one Fe atom on free-standing pristine monolayer 1H-WSe2 by RPBE on r2SCAN+rVV10 geometries (remark: not checked against measurements; the saddle is unconfirmed; assumes that the spin changes freely) => energy barrier for passing through the monolayer from the landing site 0.88 eV
Fe + Os system (two neutral atoms in free space), most stable electronic state found within the spin-unrestricted approach by scalar-relativistic ωB97M-V (remark: unlike r2SCAN's) => N_α − N_β at R = 1.6 Å 2
Ti + Y system (two neutral atoms in free space), lowest potential curve found, separated-atom asymptote set to zero by scalar-relativistic r2SCAN (remark: not checked against measurements; r2SCAN's free Ti atom has a configuration that isn't the lowest in CCSD(T)) => V(r = 1.5 Å) 12.11 eV, V(r = 1.6 Å) 6.885 eV, V(r = 1.8 Å) 1.592 eV, V(r = 2 Å) -0.306 eV, V(r = 2.2 Å) -1.071 eV
amorphous SiO2 with 4.1 OH/nm², (cyclopentadienyl)tris(dimethylamido)hafnium adsorbed on a full inhibitor layer of pivalic acid (bound by tBuCOOH + OH* → C5H9O2* + H2O; 2.8 per nm²), lateral cell area: 1.45 nm² by transition-state theory on ωB97M-V//r2SCAN+rVV10 (remark: not checked against measurements; one patch of a glass that a learned potential made; the slab has a lower form; with estimated vibrations) => Arrhenius activation energy E_a,des for desorption of the intact molecule, T = 250 °C 0.96 eV, log10 of the molecular desorption rate constant in s⁻¹ at 150 °C 7.7, log10 of the molecular desorption rate constant in s⁻¹ at 250 °C 9.9, log10 of the molecular desorption rate constant in s⁻¹ at 350 °C 11.4
the 180° domain wall on (10-10) in wurtzite Al0.833Sc0.083B0.083N, the zigzag inversion boundary IDB*, one random arrangement of 216 sites by r2SCAN+rVV10 (remark: not checked against measurements; the walls aren't all flat) => domain wall energy density 251 mJ/m², mean domain-wall motion barrier (rigid planar wall, one step) 506 mJ/m²
ligand exchange [Sr(H2O)9]²⁺ + C4H4O6²⁻ ⇄ [Sr(C4H4O6)(H2O)7]⁰ + 2 H2O in aqueous medium, ligand, in any protonation state: L-tartrate by r2SCAN-D4/SMD//B3LYP-D4 with no outer waters (remark: the same calculation in ωB97M-V/SMD missed its lab check; the method's mean absolute error on like measurements is 8.8 log units) => log K for binding at 25 °C 3.6
amorphous indium gallium zinc oxide with an atomic ratio of In:Ga:Zn = 1:2:1, In atom (with a share of the trapped electrons; neighbours O at 2.16, 2.16 and 2.17 Å; nearest metal Ga at 2.75 Å; 1.55 Å from the defect) at an O vacancy (charge 0; the missing O was bonded to 1 In and 2 Ga; nearest metals In at 1.6 Å, Ga at 1.7 Å, Ga at 2.1 Å, Ga at 3.5 Å and Ga at 3.7 Å) by r²SCAN (remark: a learned potential made the glass) => increase in s-electron count within the atomic sphere relative to the same atom without the defect 0.19
the gas-phase ion-pair formation e⁻ + CuCp(PH3) → CuCp⁻ + PH3⁺ + e⁻ by r2SCAN-D4//ωB97X-D3(BJ) (remark: not checked against measurements; a structure keeps a stray imaginary mode) => thermochemical threshold E_th(0 K) 10.79 eV